Simulation summary

compound	symmetry	method	most intense Raman peak [1/cm]	percent of the area under the Raman spectrum due to the strongest band	differential Raman cross section per unit volume of the strongest line [×10⁻⁹ per cm per sr]	Raman scattering efficiency integrated over the whole spectrum [×10⁻⁹ per cm per sr]	mean optical dielectric constant	lab value
Mg2GaSbO6	R3, #146	r²SCAN	718	48	130	260	3.67	-
Ag2CdO4	I4_1/a, #88	r²SCAN	467	70	14000	19000	8.78	-
RbMgBO3	P2_13, #198	r²SCAN	932	42	23	54	2.47	-
CdBeO2	Pna2_1, #33	r²SCAN	504	51	300	600	4.15	-
cubic ZrO2	Fm-3m	r²SCAN	574	100	310	310	5.32	electronic permittivity = 4.8 (cubic)
Mg2Al2Te2S3	P-3m1	r2SCAN+rVV10 and r2SCAN	68	48	1300	2700	5.61	-
monoclinic In2Ge2O7	-	r²SCAN	822	17	38	220	3.59	-
CaMg2WO6	R3, #146	r²SCAN	797	37	220	610	3.83	-
ZrCuSiAs-type LaZnAsO	P4/nmm, #129	r²SCAN	88	41	1300	3100	8.84	-
NaCaVO4	Cmcm, #63	r²SCAN	891	32	140	430	3.15	-
Ba2YAlS5	Cmc2_1, #36	r2SCAN+rVV10 and r2SCAN	305	19	120	650	4.85	-
Cu2Ga2SeS3	C2	r²SCAN	312	30	3500	12000	7.86	-
SrCaTeSe	R3m, #160	r2SCAN+rVV10 and r2SCAN	211	51	30	60	5.35	-
α-BeSO4	-	r²SCAN	1075	48	62	130	2.34	-
Zn3GaRhO6	R3m, #160	r²SCAN	468	33	110	340	5.05	-
Ga4AsP3	P-43m, #215	r²SCAN	353	52	600	1200	9.82	-